Simulation summary

Formula & Symmetry & Method & Remark & Electron effective mass [m_0] \\
\hline
SbSe2 & C2/m & r2SCAN+D3(BJ) & doubtful & 0.30 \\
InGa2Te3 & C2/m & r2SCAN+D3(BJ) & - & 0.26 \\